| Formula | Symmetry | Case | Theory | Remark | Result |
|---|---|---|---|---|---|
| AlNbCN | P3m1, no. 156 | (11-20)-oriented surface, 4.8 Å thin film | DFT (PBEsol) | - | density of states within about 0.2 eV of the Fermi level 0.278 states/eV per atom |
| Ru4RhNi | P3m1, no. 156 | (11-20)-oriented surface, 4.0 Å thin film | r²SCAN+rVV10 | - | density of states within about 0.2 eV of the Fermi level 1.728 states/eV per atom |
| MoNi2Al | P4/mmm, no. 123 | (110)-oriented surface, 7.6 Å thin film | MS-B86bl | - | density of states within about 0.2 eV of the Fermi level 0.787 states/eV per atom |
| TiS | P63/mmc | (11-20) surface, 4.8 Å film | DFT (PBEsol) | - | density of states within about 0.2 eV of the Fermi level 0.904 states/eV per atom |
| HfMoAs | P-62m, no. 189 | (10-10)-oriented surface, 12.2 Å thin film | HSE06 hybrid DFT | - | density of states within about 0.2 eV of the Fermi level 0.372 states/eV per atom |
| La2CoPtGe4 | Amm2, no. 38 | (110)-oriented surface, 4.6 Å thin film | r2SCAN meta-GGA | - | density of states within about 0.2 eV of the Fermi level 0.674 states/eV per atom |
| YZrP2 | R-3m, no. 166 | (10-10)-oriented surface, 8.8 Å thin film | HSE06 hybrid DFT | - | density of states within about 0.2 eV of the Fermi level 0.377 states/eV per atom |
| ScTiIr | - | (001)-cut slab, ≈8-Å-thick layer with the outermost Sc substituted by Zr, indices in the ordered crystal's lattice basis | HSE06 hybrid DFT | - | density of states within about 0.2 eV of the Fermi level 0.643 states/eV per atom |
| TiNbV | P4/nmm, no. 129 | - | r2SCAN meta-GGA | - | density of states within about 0.2 eV of the Fermi level 1.432 states/eV per atom |
| MgNbCo2 | - | (110) film, about 11 Å thick, with Ag for the outermost Mg | r2SCAN meta-GGA | - | density of states within about 0.2 eV of the Fermi level 0.759 states/eV per atom |
| phi-AgIn2 | - | (100)-oriented surface, 10.2 Å thin film | BEEF-vdW | - | density of states within about 0.2 eV of the Fermi level 0.473 states/eV per atom |
| Mn2Fe3Al4 | P-3m1, no. 164 | (10-10)-oriented surface, 7.1 Å thin film | HSE06 hybrid DFT | - | density of states within about 0.2 eV of the Fermi level 0.330 states/eV per atom; spin polarisation near the Fermi level 6.29 %; largest spin moment on one atom 4.030 μB |
| MgNd2Ni2 | P4/mbm, no. 127 | (100)-oriented surface, 3.7 Å thin film | PBEsol+SOC | - | density of states within about 0.2 eV of the Fermi level 2.597 states/eV per atom; largest spin moment on one atom 3.181 μB |
| HfZrAg2 | - | (110)-cut slab, ≈7 Å thick, Zr → Lu substitution at the outermost Zr sites | r2SCAN meta-GGA | - | density of states within about 0.2 eV of the Fermi level 0.781 states/eV per atom |
| BaMoSbO6 | P312 | (11-20) surface, 8.1 Å film | HSE06 hybrid DFT | - | density of states within about 0.2 eV of the Fermi level 0.192 states/eV per atom |
| Nb4WMo5 | P4/mmm | (110) surface, 9.0 Å film | DFT-LDA | doubtful | density of states within about 0.2 eV of the Fermi level 0.774 states/eV per atom |
| Ag2RhCl6 | R-3 | sheet, 1 layer | rVV10 | - | density of states within about 0.2 eV of the Fermi level 1.391 states/eV per atom |
| CrMnCoSi | F-43m, no. 216 | (110)-oriented surface, 7.9 Å thin film | TASK | - | density of states within about 0.2 eV of the Fermi level 0.368 states/eV per atom; spin polarisation near the Fermi level 27.42 %; largest spin moment on one atom 3.864 μB |
| Nb2IrCo3 | P63/mmc, no. 194 | (10-10)-oriented surface, 4.1 Å thin film | r²SCAN+rVV10 | - | density of states within about 0.2 eV of the Fermi level 1.384 states/eV per atom |
| manganese disulphide | P-3m1, no. 164 | atomically thin sheet, 2L | rVV10 | - | density of states within about 0.2 eV of the Fermi level 0.296 states/eV per atom; spin polarisation near the Fermi level -14.99 %; largest spin moment on one atom 2.855 μB; magnetocrystalline anisotropy (positive for an easy axis) -0.011 meV/atom; magnetocrystalline anisotropy per area of the film (positive for an easy axis) -0.110 mJ/m²; orbital moment of the most magnetic element 0.001 μB |
| InGa3PSb3 | P1, no. 1 | (010)-oriented surface, 6.4 Å thin film | DFT (PBEsol) | - | density of states within about 0.2 eV of the Fermi level 0.073 states/eV per atom |
| Ba5Sr4 | I4/mmm | - | GAM | - | density of states within about 0.2 eV of the Fermi level 1.367 states/eV per atom |
| Hf2Ta2S3Se5 | Pm, no. 6 | atomically thin sheet, 1 ML | rMS-RPBEl | - | density of states within about 0.2 eV of the Fermi level 0.388 states/eV per atom |
| MnNi5 | Cmmm, no. 65 | (100)-oriented surface, 3.5 Å thin film | HSE06 hybrid DFT | - | density of states within about 0.2 eV of the Fermi level 0.253 states/eV per atom; spin polarisation near the Fermi level -38.34 %; largest spin moment on one atom 4.334 μB |
| SrScHfPt2 | - | (100) film, about 9 Å thick, with Ir for the outermost Pt | r2SCAN meta-GGA | - | density of states within about 0.2 eV of the Fermi level 0.775 states/eV per atom |
| CuAl5 | - | (110)-cut slab, roughly 9 Å in thickness, corresponding to a {111} face of the cubic parent | HSEsol | doubtful | density of states within about 0.2 eV of the Fermi level 0.356 states/eV per atom |
| CaPdBi | F-43m, no. 216 | (110)-oriented surface, 11.8 Å thin film | vdW-DF-cx | - | density of states within about 0.2 eV of the Fermi level 0.626 states/eV per atom |
| TiPd | P4/mmm, no. 123 | (110)-oriented surface, 21.7 Å thin film | r²SCAN+rVV10 | - | density of states within about 0.2 eV of the Fermi level 1.245 states/eV per atom |
| W2MoCo3 | Pmm2, no. 25 | (110)-oriented surface, 6.4 Å thin film | r2SCAN meta-GGA | - | density of states within about 0.2 eV of the Fermi level 1.176 states/eV per atom |
| Mg7In2 | P-31m | (11-20) surface, 8.3 Å film | HSE06 hybrid DFT | doubtful: the cells may differ in a second way, such as a distortion that only some of them made, so their differences needn't come from the stated change | density of states within about 0.2 eV of the Fermi level 0.282 states/eV per atom |
| Y8Ti | - | (100)-cut slab, thickness ≈ 10 Å, indexed as {110} in the underlying cubic cell, Sc substituted for the outermost Y | v2-sregTM | - | density of states within about 0.2 eV of the Fermi level 2.002 states/eV per atom |
| LaAu | Pnma, no. 62 | (001)-oriented surface, 11.8 Å thin film | HSE06 hybrid DFT | - | density of states within about 0.2 eV of the Fermi level 0.884 states/eV per atom |